Cu4Co2SiGeO10 (Cm, No. 8) was studied in MS-PBEl (remark: doubtful: it includes the strain energy of another functional's geometry), where its alloy formation enthalpy from the C2/m parent compounds Cu2CoSiO5 and Cu2CoGeO5 equals -28.59 meV atom⁻¹.